DFT results

r²SCAN+U+rVV10 run on K2MnI2Br2 [C2/m] finished: density of states effective mass for electrons = 2.4 m₀, electron effective density of states (Nc) at 300 K = 9.5e+19 per cm³, energy difference from the first conduction band to the next with the same spin = 0.23 eV, mh* = 1.2 m₀, mh* (DOS) = 2.8 m₀, NV (300 K) = 1.2e+20 per cm³
r²SCAN+U shifted to the HSE06 gap run on Bi2CrPaO6 [P1] finished: refractive index n (λ → ∞) = 2.37, high-frequency relative permittivity = 5.62, optical constant n at 589 nm = 2.62, Δn (long-wavelength limit) = 0.299, Δn at 589 nm = 0.547, direct absorption onset at α = 1 μm⁻¹ = 2.25 eV
r2SCAN run on MgAgZn [Imma] finished: bulk modulus K = 82 GPa
HSE06 run on CaCuSbTe3 [P21/m] finished: calculated minimum direct band gap = 1.25 eV, calculated Eg^SOC = 0.95 eV, calculated minimum direct band gap with spin-orbit coupling = 1.04 eV